DFT results

[r2SCAN] YIn3S6 in P21/m: shear modulus G = 30.9 GPa, Young's modulus = 81.0 GPa, Poisson ratio (ν) = 0.31, calculated density = 4.78 g cm⁻³, bulk modulus = 69.2 GPa, elastic anisotropy (universal index) = 0.39; vs experiment: YIn3S6 (orthorhombic, Pbam): density = 4.38 g/cm³ (directly measured density)
[r2SCAN] SnGa₄Au₃Ca₂ in No. 115: unscreened plasma energy of the conduction electrons = 5.38 eV, smallest eigenvalue of the unscreened plasma frequency tensor = 4.44 eV, energy of the lowest-lying plasmon = 12.60 eV, plasmonic figure of merit −ε′/ε″ at 633 nm = 0.15, solar absorptance α_s (opaque) = 35 %, light transmittance τ_v of a 10 nm layer = 24 %
[r2SCAN+U+rVV10] MoCoO₄Cl in No. 129: separation of the two highest valence bands in the VBM spin channel = 0.01 eV
[r2SCAN] V2CoIr2CuAl2 in P-4m2: spectral position of the reflectivity minimum = 660 nm, R_min at the reflectivity dip = 43 %
[r2SCAN] La2CoNiSn4 in Amm2: C44 = 30.8 GPa, C55 = 50.0 GPa, C66 = 44.1 GPa
[r2SCAN+rVV10] Sr2Au2SbAs in P-6m2: bulk modulus = 61 GPa
[r2SCAN] VCrNa₂Se₄ in No. 10: electron mass parallel to the a-axis = 0.34 m_0, electron effective mass along [010] = 0.44 m_0, conduction-band effective mass normal to the (001) plane = 35 m_0
[r2SCAN] Al₄ZnAg in No. 12: Im ε_inter at ħω = 0.5 eV = 118, Im ε_inter at ħω = 0.75 eV = 65, Im ε_inter at ħω = 1 eV = 47, Im ε_inter at ħω = 1.25 eV = 45, Im ε_inter at ħω = 1.5 eV = 39, Im ε_inter at ħω = 2 eV = 29